First-principles data

cubic CdTe
functional: r2SCAN shifted to the HSE06 gap + spin-orbit coupling
direct absorption at 589 nm: 4.0 per μm
efficiency of an ideal solar cell 0.5 μm thick by direct absorption: 29.8 %

ZnY₂S₄ [Fd3̄m, No. 227]
functional: r2SCAN shifted to the HSE06 gap
direct absorption at 589 nm: 0.49 per μm
efficiency of an ideal solar cell 0.5 μm thick by direct absorption: 11.8 %